vacuum-separated ZrO2 (011) slab containing 8 cation planes and constructed from the non-centrosymmetric orthorhombic structure (space group Pca2_1), polar axis along c, clean surfaces by r²SCAN+rVV10 (remark: not checked against measurements; it may have no barrier to the lower form; only metastable) => average net cation charge from Bader analysis in cation layer 7, counted from the face with positive bound charge 2.65 e, average net cation charge from Bader analysis in cation layer 8, counted from the face with positive bound charge 2.61 e
a free-standing (100) film of 8 cation layers cut from tetragonal (P42/nmc) HfO2, indexed on a 3.6 × 3.6 × 5.2 Å cell, 2×1 cell, bare by r²SCAN+rVV10 (remark: not checked against measurements; it may have no barrier to the lower form; only metastable) => cation Bader charge averaged over cation layer 7 (layer 1 at the face with the higher vacuum level) 2.64 e, cation Bader charge averaged over cation layer 8 (layer 1 at the face with the higher vacuum level) 2.61 e